First-principles data

Formula & Case & Method & Remark & ¹⁷O quadrupolar coupling constant C_Q [MHz] \\
\hline
InGaZnO$_4$ in a low-density amorphous state at 4.75 g/cm³ & O atom (bonded to 1 In, 1 Ga and 2 Zn at 1.84 to 2.21 Å), defect-free, melt-quenched sample 7 & LAK on r2SCAN geometries & such values missed their lab check; a learned potential made the glass & -2.91 \\